Within r2SCAN + spin-orbit coupling, valence-band holes in trigonal RbAl(SO4)2 (aluminum rubidium sulfate) (space group P-3m1, trigonal) is found to have a peak τ-scaled power factor σS²/τ at 300 K of 33 ×10¹⁰ W/(m K² s), a peak τ-scaled power factor σS²/τ at 600 K of 40 ×10¹⁰ W/(m K² s) and a peak τ-scaled power factor σS²/τ at 900 K of 39 ×10¹⁰ W/(m K² s).
Electron carriers in orthorhombic Ag2O3 (silver sesquioxide) (space group Fdd2, orthorhombic) was studied in HSE06 + spin-orbit coupling, where its peak τ-scaled power factor σS²/τ at 300 K equals 13 ×10¹⁰ W/(m K² s), its peak τ-scaled power factor σS²/τ at 600 K equals 29 ×10¹⁰ W/(m K² s) and its peak τ-scaled power factor σS²/τ at 900 K equals 42 ×10¹⁰ W/(m K² s).
Within HSE06, holes in TbVO4 (space group I41/amd) is found to have a peak τ-scaled power factor σS²/τ at 300 K of 17 ×10¹⁰ W/(m K² s), a peak τ-scaled power factor σS²/τ at 600 K of 44 ×10¹⁰ W/(m K² s) and a peak τ-scaled power factor σS²/τ at 900 K of 60 ×10¹⁰ W/(m K² s).
Electron carriers in orthorhombic BiZnInS4 (space group Imma, orthorhombic) was studied in r2SCAN + spin-orbit coupling (remark: The undoped crystal's own electrons and holes change the coefficient by 10 μV/K or more up to 10¹⁸ per cm³ at 900 K, and the second set's often at heavier doping and lower temperature too. Those values hang on the gap, and on giving electrons and holes the same relaxation time. r2SCAN usually makes a gap too narrow. HSE06 gives these bands a gap of 1.20 eV), where its peak τ-scaled power factor σS²/τ at 300 K equals 2.6 ×10¹⁰ W/(m K² s), its peak τ-scaled power factor σS²/τ at 600 K equals 10 ×10¹⁰ W/(m K² s) and its peak τ-scaled power factor σS²/τ at 900 K equals 22 ×10¹⁰ W/(m K² s).
Within r2SCAN + spin-orbit coupling, valence-band holes in monoclinic Ag2CdSnSe3S (space group Cm, monoclinic) (remark: The undoped crystal's own electrons and holes change the coefficient by 10 μV/K or more up to 10¹⁹ per cm³ at 600 K and up to 10²⁰ at 900 K, and the second set's often at heavier doping and lower temperature too. Those values, of which some even have their sign reversed, hang on the gap, and on giving electrons and holes the same relaxation time. r2SCAN usually makes a gap too narrow. HSE06 gives these bands a gap of 0.81 eV) is found to have a (S²σ/τ)_max at T = 300 K subject to abs(S) ≥ 100 μV/K of 10 ×10¹⁰ W/(m K² s).
Electron carriers in cubic Bi4Ge3O12 (bismuth orthogermanate) (space group I-43d, cubic) was studied in r2SCAN + spin-orbit coupling, where its peak τ-scaled power factor σS²/τ at 300 K equals 10 ×10¹⁰ W/(m K² s), its peak τ-scaled power factor σS²/τ at 600 K equals 12 ×10¹⁰ W/(m K² s) and its peak τ-scaled power factor σS²/τ at 900 K equals 13 ×10¹⁰ W/(m K² s).
Within HSE06 + spin-orbit coupling, electrons in BaAg2SnSeS3 (space group P1) is found to have a peak τ-scaled power factor σS²/τ at 300 K of 2.3 ×10¹⁰ W/(m K² s), a peak τ-scaled power factor σS²/τ at 600 K of 6.1 ×10¹⁰ W/(m K² s) and a peak τ-scaled power factor σS²/τ at 900 K of 11 ×10¹⁰ W/(m K² s).
Valence-band holes in monoclinic Sb3O4Cl (space group P2/c, monoclinic) was studied in HSE06 + spin-orbit coupling, where its peak τ-scaled power factor σS²/τ at 300 K equals 15 ×10¹⁰ W/(m K² s), its peak τ-scaled power factor σS²/τ at 600 K equals 27 ×10¹⁰ W/(m K² s) and its peak τ-scaled power factor σS²/τ at 900 K equals 33 ×10¹⁰ W/(m K² s).